{"formula": "Ag2MnHfS4", "sg": "Cm", "xc": "the learned potential PET-OMATPES, at its own relaxed structure and not DFT's", "volume in a learned potential, at its own relaxed structure [Å³ per atom]": 20.56, "formation energy in a learned potential, at its own relaxed structures [eV per atom]": -0.985, "energy above rivals in a learned potential, at its own relaxed structures [meV per atom]": 10}